{"compound": "KNb8O14", "space_group": "#55", "method": "r²SCAN", "total magnetic moment per atom [μB/atom]": 0.04}
{"compound": "CaLa2VO6", "space_group": "#14", "method": "r²SCAN+U", "total magnetic moment per atom [μB/atom]": 0.10}
{"compound": "Mg14FeSb", "space_group": "#187", "method": "r²SCAN", "total magnetic moment per atom [μB/atom]": 0.18}
{"compound": "RaW(PO4)2", "space_group": "#12", "method": "r²SCAN+U", "total magnetic moment per atom [μB/atom]": 0.00}
{"compound": "Na5GdMo4O16", "space_group": "I41/a", "method": "r²SCAN", "total magnetic moment per atom [μB/atom]": 0.27}
{"compound": "YbAgGe", "space_group": "#189", "method": "r²SCAN", "total magnetic moment per atom [μB/atom]": 0.14}
{"compound": "V2Pd9Sn", "space_group": "#123", "method": "r²SCAN", "total magnetic moment per atom [μB/atom]": 0.00}
{"compound": "LaAg2F6", "space_group": "#12", "method": "r²SCAN", "total magnetic moment per atom [μB/atom]": 0.11}
{"compound": "AuVS2", "space_group": "#166", "method": "r²SCAN", "total magnetic moment per atom [μB/atom]": 0.00}
{"compound": "Sc3MnZn2", "space_group": "#123", "method": "r²SCAN", "total magnetic moment per atom [μB/atom]": 0.00}
{"compound": "Cs3Fe2Cl9", "space_group": "P63/mmc", "method": "r²SCAN+U+rVV10", "total magnetic moment per atom [μB/atom]": 0.00}
{"compound": "Li4V(BO3)2", "space_group": "#58", "method": "r²SCAN+U", "total magnetic moment per atom [μB/atom]": 0.00}
{"compound": "YTi6Ge4", "space_group": "#166", "method": "r²SCAN", "total magnetic moment per atom [μB/atom]": 0.56}
{"compound": "RbU2O5F", "space_group": "#123", "method": "r²SCAN+U", "total magnetic moment per atom [μB/atom]": 0.00}
{"compound": "NaCaHgF6", "space_group": "#102", "method": "r²SCAN", "total magnetic moment per atom [μB/atom]": 0.00}
{"compound": "Sc3ZrFe", "space_group": "Pnma", "method": "r²SCAN", "total magnetic moment per atom [μB/atom]": 0.00}